Task: estimate the revPBE+D3(BJ) result for RbNaO8I2 (space group R-3m).
Answer: mean atomic volume 18.1 Å^3/atom

Q: What does DFT (PBEsol) give for Hf2ZrTi2N5 (space group I4/mmm) (+0.75% (001) biaxial strain)?
A: The mean atomic volume is 10.9 Å^3/atom.